Calculated properties

With r2SCAN meta-GGA, we obtain for Zn2Si2As3P (C2) a polaron-renormalized hole effective mass of 0.32 m_e.